RPBE on rescaled PBEsol geometries predicts that cleavage fracture on a (0001) plane decorated with S_Co substitutional defects in cobalt (P6$_{3}$/mmc) (4.78 S atoms/nm² (1 per 4 primitive surface cells), charge-neutral supercell, cleaved between atomic layers 1.98 Å apart) (remark: not checked against measurements) has a W$_{sep}$(with S) − W$_{sep}$(pure) per S atom for rigid cleavage of -1.58 eV, an ideal cleavage strength (rigid separation, estimated at the opening where the PBEsol stress peaks) of 21.3 GPa and a relative change in maximum cleavage stress compared with the pristine crystal, estimated at the PBEsol peak-stress separation of -26.2 %.
PBEsol on rescaled r²SCAN geometries predicts that cleavage fracture on a (111) plane decorated with S_Si substitutional defects in silicon (Fd$\bar{3}$m) (1.95 S atoms/nm² (1 per 4 primitive surface cells), charge-neutral supercell, cleaved between atomic layers 2.36 Å apart) (remark: not checked against measurements) has a W$_{sep}$(with S) − W$_{sep}$(pure) per S atom for rigid cleavage of -0.73 eV, a peak cohesive stress in unrelaxed cleavage, approximated by the stress at r2SCAN's peak-stress opening of 21.8 GPa and a relative change in maximum cleavage stress with respect to the pristine crystal, estimated at the separation where the r²SCAN traction peaks of 2.1 %.